crystal; symmetry; method; net magnetic moment [μB/atom]
orthorhombic CuHgIS; Pna2₁; DFT-r2SCAN; 0.0